Calculated properties

According to PBEsol, monoclinic Sr$_2$ThLi$_2$S$_5$ in C2/m has a static relative permittivity of 14.7.

At the PBEsol level, monoclinic InGaAlP$_3$ in Cm shows a static relative permittivity of 12.4.

At the r2SCAN level, trigonal KCu$_3$SSe in P3m1 shows a static relative permittivity of 7.5.

At the r2SCAN level, orthorhombic BeHgZnS$_3$ in Imm2 (ε$_{biax}$ = -1.5% in the (100) plane) shows a static relative permittivity of 14.1.

According to r2SCAN, orthorhombic K$_2$Li$_2$SnTe$_4$ in Fmm2 has a static relative permittivity of 9.6.

According to PBEsol, orthorhombic NaIn$_2$I$_3$ in Immm (ε$_{biax}$ = -3% in the (010) plane) has a static relative permittivity of 17.2.

According to PBEsol, LuSc3S3O4 in Amm2 has a static relative permittivity of 30.6.

At the PBEsol level, ScZnAlO4 in R3m shows a static relative permittivity of 13.5.